crystal; space group; system; theory; in-plane strain for the best simple epitaxial match to the copper (111) substrate [%]; lattice mismatch strain on Cu(111) (best symmetry-preserving match) [%]; lattice mismatch strain with Cu(111) for the best simple match that retains symmetry [%]; minimum matching area on Cu(111) within 2% lattice mismatch [Å²]
Co2AlSi2; P-3m1; substrate: Cu(111); r²SCAN; 12.5; 12.5; 12.5; 39